Simulation summary

compound	symmetry	system	measured	method	result
ZrSiO4	I41/amd	-	-	HSE06 hybrid DFT	calculated least direct gap 6.79 eV
CdZr(AsO4)2	I-4m2	-	-	r2SCAN+rVV10	shear modulus 63 GPa; Young's modulus 169 GPa
CuGeAs2(112) surface	I-42d	-	-	r2SCAN meta-GGA	surface energy 0.68 J/m²
Ba15CaCu8O24	C2	-	-	r2SCAN+U	density 6.17 g/cm³; energy above competing phases 14 meV/atom
ordered MgTe0.75S0.25	P-43m	-	-	derived from a search for surface states (r2SCAN+rVV10)	share of the crystal's semilocal gap that the face keeps 94 %
InB3O6	P6_3mc	-	-	r2SCAN meta-GGA	density 3.28 g/cm³; energy above competing phases 163 meV/atom; cohesive energy 6.05 eV/atom
monoclinic HfO2	P2_1/c	start: r²SCAN	band gap = 6.0 eV (monoclinic, approximate)	GW (G₀W₀@r2SCAN)	calculated band gap 6.20 eV
AgInSiSe4(100) surface	I-4	-	-	r2SCAN+rVV10	surface energy 0.68 J/m²
MgHgSn2As4	I-4	-	-	r2SCAN+rVV10	shear modulus 25 GPa; Young's modulus 64 GPa
Hf4NiGe4(112) surface	C2/m	without spin polarization	-	r2SCAN meta-GGA	surface energy 1.51 J/m²
ScHf(20-21) surface	P-6m2	-	-	DFT (PBEsol)	surface energy 1.67 J/m²
W4Ni2C	Fd-3m	-	-	r2SCAN meta-GGA	shear modulus 155 GPa; Young's modulus 403 GPa
CsAuTe2Se	C2/c	-	-	HSE06 hybrid DFT	calculated least direct gap 1.39 eV
Ca3Rh2Sb3	Cmcm	-	-	r2SCAN meta-GGA	net magnetic moment 0.00 μB per atom
Rh3Cu2Sb(11-20) surface	P-3m1	-	-	r2SCAN+rVV10	work function 4.92 eV
In2V2O7	Fd-3m	-	-	r2SCAN+U	formation energy -2.16 eV per atom